First-principles data

Compound  Space group  System  Theory  Remark  Result
ScHI$_{2}$  R3m  -  LDA  -  average volume per atom 22.0 A^3/atom
Ni9GeSb2  P4/mmm  -  HSE06  -  average volume per atom 12.0 A^3/atom
LaYRh$_{2}$In$_{4}$  C2/m  at 3 GPa  r²SCAN  -  lattice parameter along the a axis 10.01 Å; b 4.435 Å; length of lattice vector c 15.70 Å; mass per unit volume 8.510 g cm⁻³; average nearest-neighbor distance 2.738 Å; shortest Rh–neighbor distance in the first coordination shell 2.690 Å
Ru$_{3}$ZnSi$_{2}$  P4/mmm  at 6 GPa  PBEsol  -  density of states within about 0.2 eV of the Fermi energy 0.616 states/eV per atom
SbGaF$_{6}$  R$\bar{3}$  -  PBEsol  doubtful  electron band mass 0.74 m₀
InSb4S7  P-3m1  -  rev-vdW-DF2  -  density of states within about 0.4 eV of the Fermi energy 0.243 states/eV per atom
SrCu2PbSb2  P-3m1  -  HSE06  -  calculated E$_{gap}$ 0.00 eV
HfZrS$_{2}$Te$_{2}$  -  isolated sheet, +0.5% uniaxial strain in its plane, at right angles to a shortest lattice vector  PBEsol  without LO-TO splitting  highest-frequency Γ mode without LO–TO splitting 304 cm-1
PbVO$_{3}$  P4/mmm  -  PBEsol  -  Debye temperature (elastic) 483.8 K
niobium monosulfide (NbS)  P$\bar{6}$m2  +0.75% uniaxial strain along [1-100]  r²SCAN  -  density of states within about 0.2 eV of the Fermi energy 0.605 states/eV per atom; mean Fermi velocity ⟨v$_{F}$⟩ 5.724 10⁵ m/s; energy relative to the unstrained structure 0.697 meV atom⁻¹; uniaxial stress (tension positive) 1.782 GPa
Rb$_{3}$CoH$_{6}$  Fm$\bar{3}$m  -  LAK  -  formation enthalpy -0.29 eV per atom
ZnPb$_{4}$S$_{4}$Se  P1  -  N12  -  calculated E$_{gap}$ 1.14 eV
VNi2Te6  C2/m  at 6 GPa  HSE12s  -  net spin moment 0.29 Bohr magnetons per atom
Zr10MoW  P-1  -  optB88-vdW  -  density of states within about 0.4 eV of the Fermi energy 1.353 states/eV per atom
La$_{4}$Au$_{3}$Li  Pmm2  on the lattice of La4Au3Zn  LDA  -  calculated E$_{gap}$ 0.00 eV
Sn$_{3}$Ge$_{2}$Si$_{7}$  P3m1  -  r²SCAN  -  lattice parameter along the a axis 4.077 Å; length of lattice vector c 20.00 Å; mass per unit volume 4.025 g cm⁻³; average nearest-neighbor distance 2.433 Å